First-principles data

* Ho2S3 (Immm): DFT-HSE06 (remark: 4f levels left out) calculated Eg^dir 2.79 eV; vs measured: Ho2S3 (monoclinic, P21/m): band gap 2.58 eV
* Ca2ReO5(CN) (Pm): r²SCAN+rVV10 calculated Eg^dir 3.26 eV
* K2S3 (Cmc21): DFT-HSE06 calculated Eg^dir 2.41 eV
* NaSnBr3 (R3c): DFT-HSE06 calculated Eg^dir 3.12 eV
* Lu2Sn2O7 (Fd-3m): DFT-HSE06 calculated Eg^dir 4.42 eV
* Ca3Sc2Ti3O12 (P1): DFT-HSE06 calculated Eg^dir 4.31 eV
* RbTaOCl4 (Pmn21): DFT-HSE06 calculated Eg^dir 4.11 eV, bandgap calculated with spin–orbit coupling (SOC) 4.06 eV
* BaCaSi (Pnma): DFT-HSE06 calculated Eg^dir 0.66 eV
* Ta2O3F4 (P4/m): DFT-HSE06 calculated Eg^dir 5.41 eV, bandgap calculated with spin–orbit coupling (SOC) 5.33 eV, density 5.35 g/cm^3
* RbNaBe2(BO3)2 (P-3m1): DFT-HSE06 calculated Eg^dir 4.86 eV, density 2.64 g/cm^3, energy relative to the most stable decomposition products 124 meV/atom
* CHPO (P3m1): DFT-HSE06 calculated Eg^dir 4.77 eV
* KAgBi2S4 (R-3m): DFT-HSE06 calculated Eg^dir 2.08 eV
* KYTe2 (R-3m): r²SCAN+rVV10 calculated Eg^dir 2.53 eV
* CsLuMgS3 (Cmcm): DFT-r2SCAN calculated Eg^dir 3.44 eV
* Cu3TeI (Pmm2): DFT-HSE06 calculated Eg^dir 1.27 eV
* NaCaNbS4 (Pnma): DFT-r2SCAN calculated Eg^dir 2.61 eV
* rutile TiO2 (P42/mnm): DFT-HSE06 calculated Eg^dir 3.39 eV; vs measured: smallest direct gap 3.2 eV (rutile)
* PClF2 (P21/m): DFT-r2SCAN calculated Eg^dir 5.56 eV
* LiCa2NS (P4/mmm): DFT-r2SCAN calculated Eg^dir 1.38 eV
* SrI2 (Fm-3m): DFT-HSE06 calculated Eg^dir 4.01 eV
* MgCO3 (R32): DFT-HSE06 calculated Eg^dir 7.20 eV
* Li5TiP3 (Imm2): DFT-HSE06 calculated Eg^dir 2.35 eV
* corundum-type Co2O3: DFT-HSE06 calculated Eg^dir 3.74 eV
* Ga(NH3)H3 (R3m): HSE06+D3 calculated Eg^dir 6.08 eV, density 1.94 g/cm^3, energy relative to the most stable decomposition products 29 meV/atom